Mg2CdSe2Te (Cmc21)
functional: DD-RSH-CAM+SOC
computed direct band gap: 3.164 eV

TiNbVBi (No. 139), (100) biaxial strain, ε = +1%
functional: GGA-PBEsol
mean atomic volume: 18 Å³ per atom

GaPO4 (I-4), +1.5% uniaxial strain along [110]
functional: HSE06+BSE
exciton binding energy (lowest direct state): 1.411 eV
spectral position of the lowest-energy bright exciton: 6.111 eV
refractive index n at 589 nm with electron-hole interaction: 1.605
experiment: unstrained GaPO4 (cristobalite type): refractive index 1.56 (at 589 nm)

ordered YSc<sub>0.5</sub>In<sub>0.5</sub>N<sub>2</sub> (No. 65), (001) biaxial strain, ε = -2.4%
functional: r2SCAN meta-GGA
remark: doubtful
static dielectric constant: 76

NiCu<sub>4</sub> (No. 87), at the lattice parameters of TiCu<sub>4</sub>
functional: r2SCAN meta-GGA
avg. NN distance r<sub>NN</sub>: 2.578 Å
mean Ni-site bond distance (CN = 12): 2.588 Å

Zr<sub>5</sub>Ga (No. 123)
functional: GGA-PBEsol
formation energy per atom: -0.2 eV/atom

CdAlSbSe (No. 160), biaxially strained by -3% in the (0001) plane, cell otherwise fixed
functional: evGW0@r²SCAN
computed bandgap: 1.6 eV

ScAgGa (No. 187), +0.75% [1-100] uniaxial strain
functional: GGA-PBEsol
N(E) within ~0.2 eV of E<sub>F</sub>: 0.726 states/eV per atom
Fermi-surface average of v<sub>F</sub>: 4.324 10⁵ m/s
total energy per atom referenced to zero strain: 0.541 meV/atom
uniaxial stress (tension positive): 1.186 GPa